TASK predicts that H_i near the o-Hf₀.₅Zr₀.₅O₂(100)/a-SiO₂ interface (4.1 Å into the orthorhombic Hf0.5Zr0.5O2 from interface 2, bonded to 1 O at charge +1, bonded to 1 Hf + 2 Zr at charge -1) (remark: one site in one model; shallow levels aren't counted; its depth differs with its charge) has a stable charge state with the Fermi level at the VBM of orthorhombic Hf₀.₅Zr₀.₅O₂ of 1 e and a lowest-formation-energy charge state at the CBM of orthorhombic Hf₀.₅Zr₀.₅O₂ of -1 e.